* the reaction CH3N(CH3)CHC(CH3)O* → N(CH3)2* + CH3C(CH)O* on Al/Cu-terminated η2-CuAl(001) (axes b < c < a): rev-vdW-DF2 carbon-nitrogen distance in the activated complex (bond being broken) 2.00 Å, transition-state imaginary-mode wavenumber with immobile slab atoms, sign dropped 377 1/cm, net atomic Bader charges summed over the adsorbate in the transition state -1.62 e, ΔZPE‡ (forward) -0.11 eV